DFT results

| formula | space group | system | theory | remark | nearest-neighbour Rh–P distance, charge state 0 [angstrom] | Rh displacement from the ideal lattice site, charge state 0 [angstrom] | nearest-neighbour Rh–P distance, charge state -1 [angstrom] | Rh displacement from the ideal lattice site, charge state -1 [angstrom] |
|---|---|---|---|---|---|---|---|---|
| zinc-blende InP | F-43m | Rh on In's site | r2SCAN+rVV10 | this charge state isn't settled | 2.29 | 0.18 | 2.28 | 0.10 |